Simulation summary

Q: What does the study of a defect (r2SCAN, against HSE06's band edges) give for H at an interstitial site (H$_{i}$) in tetragonal CdBeTe$_{2}$ (P$\bar{4}$m2, No. 115)?
A: The defect formation energy E$_{f}$ (E$_{F}$ at midgap, most favorable chemical potentials) is 1.38 eV.